Formula & Theory & Result \\
\hline
elementary step cyclo[C(CHCH2)CHCHCHCHCH]* + O* -> cyclo[C(CHCH)CHCHCHCHCH]* + OH* on the Ru(0001) surface & rev-vdW-DF2 & C-H distance in the transition state (breaking bond) 1.46 Å; H-O distance in the transition state (forming bond) 1.28 Å; magnitude of the transition state's imaginary frequency (rigid slab) 1616 cm-1; net Bader charge on the adsorbate in the transition state -1.37 e; zero-point correction to the forward barrier -0.16 eV \\
reaction Mo(PhMe)2* + O* → Mo(cyclo[C(CH2)CHCHCHCHCH])(PhMe)* + OH* on Mo(110) & rev-vdW-DF2 & C-H distance in the transition state (breaking bond) 1.45 Å; H-O distance in the transition state (forming bond) 1.20 Å; magnitude of the transition state's imaginary frequency (rigid slab) 1223 cm-1; net Bader charge on the adsorbate in the transition state -1.59 e; zero-point correction to the forward barrier -0.12 eV \\
cyclo[C(CHCH2)CHCHCHCH]* → cyclo[C(CHCH)CHCHCHCH]* + H* on Rh(111) & rev-vdW-DF2 & C-H distance in the transition state (breaking bond) 1.61 Å; magnitude of the transition state's imaginary frequency (rigid slab) 795 cm-1; net Bader charge on the adsorbate in the transition state -0.33 e; zero-point correction to the forward barrier -0.17 eV \\